C1 Ca2 O6 Si1 (R32), -1.2% biaxial strain in the (0001) plane
functional: DFT-PBE
strain component in the direction normal to (0001): 1.399 %

Sc3GaN4 (R-3m), -3.6% biaxial strain in the (0001) plane
functional: DFT-PBEsol
strain component in the direction normal to (0001): 1.733 %

In1 N4 Sc2 Y1 (R3m), -1.2% biaxial strain in the (0001) plane
functional: DFT-PBEsol
strain component in the direction normal to (0001): 0.649 %

Au1 Pd1 (R-3m), +2.25% biaxial strain in the (0001) plane
functional: DFT-PBEsol
strain component in the direction normal to (0001): -2.189 %

WC-type NbN, +0.75% biaxial strain in the (0001) plane
functional: DFT-PBEsol
strain component in the direction normal to (0001): -0.266 %

WMo3Te8 (P-6m2), -2.4% biaxial strain in the (0001) plane
functional: rev-vdW-DF2
strain component in the direction normal to (0001): 1.275 %

ordered Mg0.2Zn0.8S (R3m), +3% biaxial strain in the (0001) plane
functional: DFT-PBE
strain component in the direction normal to (0001): -1.821 %

S1 Sb2 Se1 Te1 (R3m), -2.25% biaxial strain in the (0001) plane
functional: PBE+D3(BJ)
strain component in the direction normal to (0001): 2.405 %

PbSiGe2 (P3m1), +1.5% biaxial strain in the (0001) plane
functional: DFT-PBE
strain component in the direction normal to (0001): -0.756 %

ordered CuS0.5Se0.5 (P3m1), +1.5% biaxial strain in the (0001) plane
functional: DFT (LDA)
strain component in the direction normal to (0001): -0.756 %

Si3H (P-3m1), +2% biaxial strain in the (0001) plane
functional: rev-vdW-DF2
strain component in the direction normal to (0001): -1.222 %

Zn2SSe (P3m1), +1% biaxial strain in the (0001) plane
functional: DFT-PBE
strain component in the direction normal to (0001): -0.557 %

Mg2TiGeO6 (R3), +1% biaxial strain in the (0001) plane
functional: DFT-PBEsol
strain component in the direction normal to (0001): -0.655 %

Mg2 O3 Zn1 (P-3m1), +0.75% biaxial strain in the (0001) plane
functional: DFT-PBEsol
strain component in the direction normal to (0001): -0.402 %

Cu3 Ni1 (R-3m), -1% biaxial strain in the (0001) plane
functional: DFT-PBE
remark: doubtful
strain component in the direction normal to (0001): 0.671 %

As2 Ga3 P1 (P3m1), +1% biaxial strain in the (0001) plane
functional: DFT-PBE
strain component in the direction normal to (0001): -0.405 %